Calculated properties

ωB97X-D3(BJ) run on gaseous SeCl(NiPr2), name: chloro(diisopropylamido)selenium finished: distance between Se and Cl = 2.225 Å, distance between Se and N = 1.760 Å, angle between the Se–Cl and Se–N bonds = 105 °